Computed values

TaRhPt (Imm2) was studied in DFT-PBEsol, where its incompressibility equals 274 GPa. rhombohedral CuEu₂Zn (R3m) was studied in r²SCAN+D3(BJ), where its volume per atom equals 27.1 Å3/atom. Within DFT (r2SCAN), trigonal GeNaP (P3m1) is found to have an a-axis lattice constant of 3.635 angstrom, a lattice constant c of 5.672 angstrom, a ρ_calc of 3.239 g/cm³ and an average distance from each atom to its closest neighbor of 2.592 angstrom. monoclinic Ni₂W₃ (C2/m) was studied in EAM (force field), where its lowest optical-branch frequency at the BZ center (negative for an imaginary mode) equals 101.7 1/cm.